1. diamond cubic Si (Fd-3m), Au on Si's site next to C on Si's site, charge 0, spin 1/2, about Cs symmetry, nucleus: Si with 4 Si at 2.36 Å, 3.87 Å from the atom with the most spin: HSE net spin on the atom (in its Voronoi cell) 0.022 electrons, net s spin on the atom (in its PAW sphere) 0.002 electrons, net p spin on the atom (in its PAW sphere) 0.009 electrons, net d spin on the atom (in its PAW sphere) 0.001 electrons